Calculations on Sc2InN3 in I4/mmm (+2.25% biaxial strain in the (001) plane, other dimensions held) with r2SCAN meta-GGA yield a strain energy of 15.96 meV per atom and a mean biaxial stress (tension positive) of 9.405 GPa.

Calculations on Mg4ZnO5 in I4/m (+1.5% biaxial strain in the (100) plane) with r2SCAN meta-GGA yield a strain energy of 4.153 meV per atom and a mean biaxial stress (tension positive) of 4.817 GPa.

With r2SCAN+rVV10, we obtain for MoO$_{3}$-II (biaxially strained by +4.5% in the (001) plane) a strain energy of 28.86 meV per atom and a mean biaxial stress (tension positive) of 7.482 GPa.

With PET-OMAD-S+D3(BJ) (machine-learned potential), we obtain for Bi$_{4}$MgO$_{8}$ in P$\bar{1}$ (biaxially strained by +2% in the (001) plane) a strain energy of 6.369 meV per atom and a mean biaxial stress (tension positive) of 3.341 GPa.

Calculations on Ag$_{5}$BrI$_{4}$ in I4/mmm (biaxially strained by +2% in the (110) plane) with AM05 yield a strain energy of 4.612 meV per atom and a mean biaxial stress (tension positive) of 1.278 GPa.

Calculations on Hf$_{3}$Si$_{2}$ in P4/mbm (biaxially strained by -3% in the (110) plane) with MACE-MPA-0 (machine-learned potential) yield a strain energy of 30.59 meV per atom and a mean biaxial stress (tension positive) of -9.763 GPa.

With DFT-LDA, we obtain for AsRbS2 in Cc (+2% biaxial strain in the (010) plane) a strain energy of 3.479 meV per atom and a mean biaxial stress (tension positive) of 0.905 GPa.

Calculations on La$_{3}$CdO in Pm$\bar{3}$m (uniaxial [110] strain of +2%, laterally clamped) with HSE06 hybrid DFT yield a strain energy of 3.709 meV per atom and a uniaxial stress (tension positive) of 2.218 GPa.

Calculations on tungstenite (WS$_{2}$) in P6$_{3}$/mmc ((0001) plane strained biaxially by +1.5%, remaining dimensions unchanged) with vdW-DF yield a strain energy of 6.801 meV per atom and a mean biaxial stress (tension positive) of 3.600 GPa.

Calculations on SnS$_{2}$ in Fd$\bar{3}$m (ε_[001] = -2.4%, uniaxial) with DFT (PBEsol) yield a strain energy of 2.031 meV per atom and a uniaxial stress (tension positive) of -1.148 GPa.

With r2SCAN+D4+SOC, we obtain for α-HgS (biaxially strained by -1.6% in the (11$\bar{2}$0) plane) a strain energy of 1.917 meV per atom and a mean biaxial stress (tension positive) of -0.809 GPa.

Calculations on hexagonal Ga$_{2}$S$_{3}$ (biaxially strained by -2% in the (0001) plane) with MACE-MPA-0 (machine-learned potential) yield a strain energy of 4.116 meV per atom and a mean biaxial stress (tension positive) of -1.528 GPa.

With r2SCAN meta-GGA, we obtain for GeSiC2 in P-4m2 (+3% biaxial strain in the (001) plane, other dimensions held) a strain energy of 29.05 meV per atom and a mean biaxial stress (tension positive) of 13.29 GPa.

With r2SCAN meta-GGA, we obtain for Zn$_{3}$MgO$_{4}$ in I$\bar{4}$2m (ε_[100] = +0.5%, uniaxial) a strain energy of 0.049 meV per atom and a uniaxial stress (tension positive) of 0.298 GPa.

Calculations on CsAgMgTe2 in I-4m2 (+3% uniaxial strain along [100], other dimensions held) with r2SCAN meta-GGA yield a strain energy of 4.497 meV per atom and a uniaxial stress (tension positive) of 1.381 GPa.

Calculations on Ti$_{3}$Zr$_{3}$Ge$_{2}$As in P$\bar{6}$2m (biaxially strained by -1% in the (0001) plane) with PET-MAD-S 1.6 (machine-learned potential) yield a strain energy of 2.242 meV per atom and a mean biaxial stress (tension positive) of -2.021 GPa.